Within r2SCAN+D3(BJ)-ATM, the point defect Se$_\text{i}$[0] in rhombohedral Y$_8$BiTe$_4$Se$_3$ (space group No. 166) (periodic cell with 32 atoms) is found to have an average DOS within approximately ±0.4 eV of the Fermi level of 0.408 states/eV per atom.
Within hybrid DFT (HSE06), the point defect Ga$_\text{Co}$ in trigonal Co$_2$AlSi$_2$ (space group No. 164) (1 out of 12) is found to have an average DOS within approximately ±0.4 eV of the Fermi level of 0.145 states/eV per atom.
The point defect Nb$_\text{Ta}$[0] (site 2 of 2) in trigonal Ta$_2$Nb$_3$VC$_3$ (space group No. 156) (periodic cell with 36 atoms) was studied in r2SCAN-L, where its average DOS within approximately ±0.4 eV of the Fermi level equals 0.431 states/eV per atom.
Within hybrid DFT (HSE06), Ba2SrPt7B2 (space group C2/m) is found to have an average DOS within approximately ±0.4 eV of the Fermi level of 0.185 states/eV per atom.
The point defect Si$_\text{C}$ (site 1 of 2) in rhombohedral Hf$_8$C$_4$N (space group No. 166) (1 out of 8) was studied in DFT (r2SCAN), where its average DOS within approximately ±0.4 eV of the Fermi level equals 0.355 states/eV per atom.
tetragonal W$_2$RhCo (space group No. 139) was studied in r2SCAN+rVV10, where its average DOS within approximately ±0.4 eV of the Fermi level equals 0.532 states/eV per atom.
tetragonal InGa$_7$ (space group No. 139) was studied in DFT-PBEsol, where its average DOS within approximately ±0.4 eV of the Fermi level equals 0.397 states/eV per atom, its Voigt–Reuss–Hill shear modulus equals 10.71 GPa, its Hill-averaged Young's modulus equals 30.23 GPa, its elastic stiffness c11 equals 88.43 GPa, its elastic stiffness c12 equals 27.29 GPa and its elastic stiffness c13 equals 53.50 GPa.
The point defect V$_\text{Al}$[0] (4-fold site) in tetragonal CaCu$_2$Al$_2$ (space group No. 139) (periodic cell with 30 atoms) was studied in HISS, where its average DOS within approximately ±0.4 eV of the Fermi level equals 0.384 states/eV per atom.
Within rVV10, the point defect v$_\text{Pt}$[0] (site 3 of 4) in trigonal VPt$_4$SSe$_9$ (space group No. 156) (periodic cell with 45 atoms) is found to have an average DOS within approximately ±0.4 eV of the Fermi level of 0.497 states/eV per atom, a spin polarisation near the Fermi level of 33.34 %, a total spin moment m$_s$ of the cell of 3.928 μB and a largest single-site spin moment (m$_{max}$) of 1.549 μB.
Within DFT-PBEsol, IrCoGa2 (space group Fm-3m) is found to have an average DOS within approximately ±0.4 eV of the Fermi level of 0.516 states/eV per atom, a spin polarisation near the Fermi level of 10.40 % and a largest single-site spin moment (m$_{max}$) of 0.220 μB.
The point defect Ti$_\text{Ba}$ in orthorhombic Ba$_2$CuO$_3$ (space group No. 71) (1 out of 10) was studied in hybrid DFT (HSE06), where its average DOS within approximately ±0.4 eV of the Fermi level equals 0.001 states/eV per atom, its total spin moment m$_s$ of the cell equals 1 μB and its largest single-site spin moment (m$_{max}$) equals 0.669 μB.
Within DFT-PBEsol, a neutral Sb vacancy in UAsSb (space group P4/nmm) (24-atom cell) is found to have an average DOS within approximately ±0.4 eV of the Fermi level of 1.985 states/eV per atom and a largest single-site spin moment (m$_{max}$) of 1.614 μB.